Q: What does r2SCAN ΔSCF give for a chlorine substitutional on carbon adjacent to a scandium substitutional on silicon (Cl_{C}–Sc_{Si}) in 4H-carborundum (4H polytype, charge -2, on the C site with 4 Si at 1.88 to 1.90 Å and the Si site with 4 C at 1.88 to 1.89 Å, atom: Sc with 3 C at 2.07 to 2.14 Å and 1 Cl at 2.31 Å, part of the defect) (remark: such values missed their lab check, which had only other elements)?
A: The Sc 2p initial-state CLS vs. Sc_Si (q = -1) is 0.45 eV.